Computed values

[r2SCAN+rVV10] clean (110) surface of molybdenum, reaction [C4H9S]* + HfCl4 → Cl* + [C4H9S]HfCl3 at a full inhibitor layer of butanethiol (bound by BuSH → C4H9S* + ½ H2; 5.9 per nm²), 1.54 nm² cell (remark: not checked against measurements): reaction energy including product desorption, relative to the separated reactants = 2.48 eV
[HSE06-D3(BJ)//r2SCAN+rVV10] amorphous HfO2 with 6.7 OH/nm², reaction [C4H10O3P]H* + MoCl5 → [C4H10O3P]MoCl4* + HCl at a full inhibitor layer of butylphosphonic acid (bound by BuPO3H2 + OH* → PC4H10O3* + H2O; 3.3 per nm²), 1.19 nm² cell (remark: not checked against measurements; one patch of a glass that a learned potential made; the separated products may be too high): reaction energy including product desorption, relative to the separated reactants = 0.41 eV
[r2SCAN+rVV10//rev-vdW-DF2] bond scission step c-[C(CC)CHCHC(CO)CHCH]* → c-[C(CC)CHCHCCHCH]* + CO* on Ru(10-11) (remark: not checked against measurements): reaction energy with each species adsorbed separately = 0.09 eV
[HSE06-D3(BJ)//r2SCAN+rVV10] amorphous SiO2 with 4.1 OH per nm², reaction [C6H4N3]* + MoO2Cl2 → Cl* + [C6H4N3]MoO2Cl at a full inhibitor layer of benzotriazole (bound by benzotriazole + OH* → C6H4N3* + H2O; 2.1 per nm²), less one molecule per cell,, 1.45 nm² cell (remark: not checked against measurements; one patch of a glass that a learned potential made; the reference layer relaxed to a lower form; the slab has a lower form): ΔE_rxn (separated reactants → adsorbed products) = -0.38 eV
[rev-vdW-DF2//r2SCAN+rVV10] otherwise H-passivated Ge(110) surface, reaction Br* + H* → HBr(g) (recombinative desorption) at two bonded surface atoms (Ge-Br and Ge-H), 1.36 nm² cell (remark: not checked against measurements): ΔE to the non-interacting products (reaction energy) = 1.87 eV, energy change of reaction up to the adsorbed products = 1.61 eV, E_des of the gaseous product = 0.26 eV
[r2SCAN on r2SCAN+rVV10 geometries] amorphous SiBCN containing 8 atomic percent hydrogen (modeled as Si28B24N54C8H10), reaction Si-C + H2O → Si-OH + H-C of one molecule with one Si-C bond, at one 1.81 Å bond picked as typical, with the attacked Si bonded to 2 N and 2 C, and the leaving C to 2 B and 2 Si at angles of 81°, 104° and 132° to the bond (remark: the same calculation in r2SCAN+rVV10 missed its lab check on reaction energies; the glass is a bond-switching model; other bonds change too; this glass's gap and easiest reactions may be those of defects; the attacked bond doesn't fully break): reaction energy ΔE referenced to the isolated molecule and the bare glass, negative if favorable = 2.37 eV
[RPBE//rev-vdW-DF2] the reaction CHCHCHCHCO* + O* → CCHCHCHCO* + OH* on Rh(111) (remark: not checked against measurements): reaction energy with each species adsorbed separately = 0.36 eV
[rev-vdW-DF2//r2SCAN+rVV10] clean C54-TiSi2(001) surface, reaction [C4H10O3P]* + Ru(tmm)(CO)3 → [C4H10O3P]Ru(tmm)(CO)2* + CO (Ru(tmm)(CO)3 = tricarbonyl(trimethylenemethane)ruthenium) at a full inhibitor layer of butylphosphonic acid (bound by BuPO3H2 → PC4H10O3* + H*; 3.8 per nm²), less one molecule per cell,, 1.57 nm² cell (remark: not checked against measurements; the slab has a lower form): ΔE_rxn (separated reactants → adsorbed products) = 0.75 eV, reaction energy including product desorption, relative to the separated reactants = 0.91 eV
[optB88-vdW//r2SCAN+rVV10] clean (111) surface of copper, reaction H2 → H* + H*, 0.88 nm² cell (remark: not checked against measurements): energy change from isolated reactants to adsorbed products, surface annealed = -0.28 eV
[rev-vdW-DF2//r2SCAN+rVV10] Si(100)-(2×1):Cl with one Cl per dimer atom, reaction Cl* + AsH3 → AsH2* + HCl, 1.18 nm² cell (remark: not checked against measurements; the gaseous product is hardly bound there): ΔE_rxn (separated reactants → adsorbed products) = 0.48 eV
[r2SCAN+rVV10//rev-vdW-DF2] reaction Ru(dmbd)(CO)* → Ru(dmbd)* + CO* on Ru/Si-terminated CsCl-type RuSi(110), dmbd: 2,3-dimethylbutadiene (remark: this method puts whole depositions too far uphill): reaction energy with each species adsorbed separately = 0.13 eV
[r2SCAN+rVV10//rev-vdW-DF2] the reaction CH2C* → CHC* + H* on Ni(111) (remark: not checked against measurements): reaction energy with each species adsorbed separately = -0.11 eV
[r2SCAN+rVV10] amorphous Al2O3 with 7.2 OH/nm², reaction O-H* + Hf(OiPr)4 → O-Hf(OiPr)3* + iPrOH (Hf(OiPr)4 = tetraisopropoxohafnium), 2.22 nm² cell (remark: not checked against measurements; one patch of a glass that a learned potential made; the slab has a lower form): ΔE_rxn (separated reactants → adsorbed products) = -2.92 eV, reaction energy including product desorption, relative to the separated reactants = -2.13 eV, product desorption energy = 0.79 eV
[rev-vdW-DF2] the reaction AlH(CH3)2* → AlH(CH3)* + CH3* on Al-terminated Al3Ta(110) (remark: this method puts whole depositions too far uphill): reaction energy with each species adsorbed separately = 0.29 eV
[r2SCAN+rVV10//rev-vdW-DF2] reaction MoF6* + H* → MoF5* + HF* on Si-terminated tetragonal MoSi2(112) (remark: this method puts whole depositions too far uphill): reaction energy with each species adsorbed separately = 0.76 eV
[optB88-vdW//rev-vdW-DF2] *SiHF → *SiF + *H over Ir(211) (remark: not checked against measurements): reaction energy with each species adsorbed separately = -1.44 eV